Calculated properties

a-InZnO (In:Zn = 2:1), O vacancy (charge +1; the missing O was bonded to 2 In and 1 Zn; nearest metals Zn at 2.0 Å, In at 2.0 Å, In at 2.0 Å, In at 3.6 Å and Zn at 3.6 Å)
functional: HSE06
remark: not checked against measurements; a learned potential made the glass; the structure isn't a minimum in HSE06; it may ionize in a larger cell
relative energy E_rel (zero at the mean of the two neighboring charge states, positive for a never-stable form): 0.79 eV

a-InGaZnO₄, O vacancy holding one H (charge 0; as H on metal; the missing O was bonded to 2 In, 1 Ga and 1 Zn; nearest metals Ga at 2.1 Å, In at 2.2 Å, Zn at 2.3 Å, In at 2.3 Å and Zn at 3.3 Å)
functional: HSE06
remark: not checked against measurements; a learned potential made the glass; the structure isn't a minimum in HSE06; it may ionize in a larger cell
relative energy E_rel (zero at the mean of the two neighboring charge states, positive for a never-stable form): 0.30 eV

amorphous In-Ga-Zn oxide (In:Ga:Zn = 1:3:2), O vacancy (charge +1; the missing O was bonded to 2 In and 1 Ga; nearest metals In at 1.6 Å, In at 2.3 Å, Ga at 2.8 Å, Zn at 3.3 Å and Ga at 3.4 Å)
functional: HSE06
remark: not checked against measurements; a learned potential made the glass
relative energy E_rel (zero at the mean of the two neighboring charge states, positive for a never-stable form): 0.56 eV

amorphous 3:1:1 indium-gallium-zinc oxide, O vacancy (charge +1; the missing O was bonded to 2 In and 1 Ga; nearest metals Ga at 1.9 Å, In at 2.2 Å, In at 2.6 Å, In at 3.5 Å and In at 3.7 Å)
functional: HSE06
remark: not checked against measurements; a learned potential made the glass; it may ionize in a larger cell
relative energy E_rel (zero at the mean of the two neighboring charge states, positive for a never-stable form): 0.56 eV

a-InGaO (In:Ga = 1:1), O vacancy (charge +1; the missing O was bonded to 1 In and 2 Ga; nearest metals Ga at 1.7 Å, Ga at 2.0 Å, In at 2.3 Å, In at 3.5 Å and In at 3.5 Å)
functional: HSE06
remark: not checked against measurements; a learned potential made the glass
relative energy E_rel (zero at the mean of the two neighboring charge states, positive for a never-stable form): 1.04 eV

amorphous In-Ga-Zn oxide (In:Ga:Zn = 1:3:6), O vacancy (charge +1; the missing O was bonded to 2 Ga and 1 Zn; nearest metals Ga at 1.7 Å, Ga at 1.8 Å, Zn at 2.6 Å, Zn at 3.2 Å and Ga at 3.3 Å)
functional: HSE06
remark: not checked against measurements; a learned potential made the glass
relative energy E_rel (zero at the mean of the two neighboring charge states, positive for a never-stable form): 0.87 eV

a-InGaO (In:Ga = 3:1), O vacancy (charge +1; the missing O was bonded to 1 In and 2 Ga; nearest metals Ga at 1.7 Å, Ga at 2.2 Å, In at 2.2 Å, In at 3.2 Å and Ga at 3.2 Å)
functional: HSE06
remark: not checked against measurements; a learned potential made the glass
relative energy E_rel (zero at the mean of the two neighboring charge states, positive for a never-stable form): 0.50 eV

a-Ga₂O₃, O vacancy (charge +1; the missing O was bonded to 3 Ga; nearest metals Ga at 1.8 Å, Ga at 1.9 Å, Ga at 2.2 Å, Ga at 3.4 Å and Ga at 3.5 Å)
functional: HSE06
remark: not checked against measurements; a learned potential made the glass
relative energy E_rel (zero at the mean of the two neighboring charge states, positive for a never-stable form): 1.35 eV

a-InZnO (In:Zn = 1:2), O vacancy holding two H (charge +1; as two H on metals; the missing O was bonded to 2 In and 2 Zn; nearest metals Zn at 1.9 Å, In at 2.1 Å, In at 2.3 Å, Zn at 3.0 Å and Zn at 3.4 Å)
functional: HSE06
remark: not checked against measurements; a learned potential made the glass
relative energy E_rel (zero at the mean of the two neighboring charge states, positive for a never-stable form): 1.90 eV

amorphous 1:1:2 indium-gallium-zinc oxide, O vacancy (charge +1; the missing O was bonded to 3 In and 1 Zn; nearest metals Zn at 1.9 Å, In at 2.1 Å, In at 2.4 Å, In at 2.7 Å and Zn at 3.6 Å)
functional: HSE06
remark: not checked against measurements; a learned potential made the glass; it may ionize in a larger cell
relative energy E_rel (zero at the mean of the two neighboring charge states, positive for a never-stable form): 0.46 eV

a-InZnO (In:Zn = 1:5), O vacancy (charge +1; the missing O was bonded to 1 In and 3 Zn; nearest metals Zn at 2.0 Å, In at 2.0 Å, Zn at 2.3 Å, Zn at 2.4 Å and Zn at 3.6 Å)
functional: HSE06
remark: not checked against measurements; a learned potential made the glass
relative energy E_rel (zero at the mean of the two neighboring charge states, positive for a never-stable form): 1.30 eV

a-GaZnO (Ga:Zn = 5:1), O vacancy (charge +1; the missing O was bonded to 2 Ga and 1 Zn; nearest metals Ga at 1.7 Å, Ga at 2.5 Å, Zn at 2.8 Å, Ga at 3.4 Å and Ga at 3.6 Å)
functional: HSE06
remark: not checked against measurements; a learned potential made the glass; it may ionize in a larger cell
relative energy E_rel (zero at the mean of the two neighboring charge states, positive for a never-stable form): 0.51 eV